Computed values

formula  symmetry  case  functional  remark  result
orthorhombic zirconium disilicide  Cmcm  freestanding 1.91-nm-thick (110)-oriented thin film, 32 atomic planes thick, silicon outermost on each side, initially 0.37 Å from the silicon plane beneath  RPBE on rescaled r²SCAN geometries  not checked against measurements  excess energy over the bulk crystal (0 K, surplus atoms referred to diamond Si) 0.159 eV/atom; excess energy per nominal surface area (0 K, surplus atoms referred to diamond Si) 1.43 J/m²
orthorhombic Cu₃Al intermetallic  Pmmn  freestanding 0.49-nm-diameter nanowire oriented along the [001] direction, 7-atom periodic unit of composition Al₂Cu₅, a shorter than b  RPBE on rescaled r²SCAN geometries  not checked against measurements; partly reconstructed from the ideal cut; run without spin, though it may be magnetic  excess energy over the bulk crystal (0 K, surplus atoms referred to Al metal) 0.949 eV/atom; excess energy per nominal surface area (0 K, surplus atoms referred to Al metal) 1.48 J/m²